Calculated properties

| Crystal | Symmetry | Case | Method | Remark | Result |
|---|---|---|---|---|---|
| MnZnS2 | Cm | Mg substituting for Zn, 1 in 8 | DFT-LDA | - | total spin magnetic moment of the cell 0.000 Bohr magnetons; largest atomic spin magnetic moment 4.265 Bohr magnetons |
| ordered Ge0.5Si2.5N4 | #6 | C-on-N substitution (C_N) (site 8 of 8), 1-in-16 replacement | DFT (r2SCAN) | - | total spin magnetic moment of the cell 1 Bohr magnetons; largest atomic spin magnetic moment 0.411 Bohr magnetons |
| KLiMnO2 | C2/m | neutral O vacancy (5-fold site), 30-atom cell | RPBE | doubtful | total spin magnetic moment of the cell 30 Bohr magnetons |
| WTe2 | - | neutral antisite W on the Te sublattice (W_Te) in a sheet, periodic cell with 36 atoms | DFT (PBEsol) | - | total spin magnetic moment of the cell 1.99 Bohr magnetons; largest atomic spin magnetic moment 0.806 Bohr magnetons |
| ordered Zn0.4Cd0.6S0.8Te0.2 | #119 | neutral Zn vacancy (V_Zn), periodic cell with 30 atoms | DFT (PBE) | doubtful | total spin magnetic moment of the cell 0.000 Bohr magnetons |
| LiHS | #26 | Sb-on-S substitution (Sb_S) (site 1 of 2), 1-in-8 replacement | LAK | - | total spin magnetic moment of the cell 1 Bohr magnetons; largest atomic spin magnetic moment 0.321 Bohr magnetons |
| alpha-Si3N4 | P31c | neutral N vacancy (site 4 of 4), 28-atom cell | DFT (PBEsol) | - | total spin magnetic moment of the cell 1 Bohr magnetons; largest atomic spin magnetic moment 0.112 Bohr magnetons |
| ordered Sr2Au2As0.5P0.5Bi | #44 | neutral Bi vacancy (V_Bi), periodic cell with 24 atoms | DFT (PBEsol) | doubtful: the moment doesn't fit the electron count, so bands are partly filled on this k-mesh | total spin magnetic moment of the cell 0.764 Bohr magnetons; largest atomic spin magnetic moment 0.075 Bohr magnetons |
| Si2GeN4 | P21/m | Se substituting for N (site 3 of 4), 1 in 16 | DFT (r2SCAN) | - | total spin magnetic moment of the cell 1 Bohr magnetons; largest atomic spin magnetic moment 0.273 Bohr magnetons |
| Zn2GaAl3O8 | R-3m | In substituting for Zn, 1 in 4 | DFT (r2SCAN) | doubtful | total spin magnetic moment of the cell 0.125 Bohr magnetons; largest atomic spin magnetic moment 0.038 Bohr magnetons |
| AgYO2 | #194 | N-on-O substitution (N_O), 1-in-16 replacement | vdW-DF-C09 | - | total spin magnetic moment of the cell 1 Bohr magnetons; largest atomic spin magnetic moment 0.521 Bohr magnetons |
| AgNa2Sb | #63 | Ge-on-Sb substitution (Ge_Sb), 25% Ge-doped | DFT (r2SCAN) | doubtful: the moment doesn't fit the electron count, so bands are partly filled on this k-mesh | total spin magnetic moment of the cell 0.875 Bohr magnetons; largest atomic spin magnetic moment 0.200 Bohr magnetons |